Simulation summary

[PBE+U] PbVP2O8 (C2/c): E_f = -2.56 eV per atom
[PBEsol] In3N4Sc (Cm): volume per atom = 15.2 Å³ per atom
[SevenNet-0 (machine-learned potential)] AgPbSc4 (P-6m2): elastic tensor component C44 = 10.07 GPa
[r2SCAN+rVV10] Nb2O5 (Pmmn), +0.75% biaxial strain in the (010) plane: electron effective mass m* = 0.71 m0 [expt.: Nb2O5 (α): electron mass 4 m_e (oxygen-deficient, n-type, Seebeck effect)]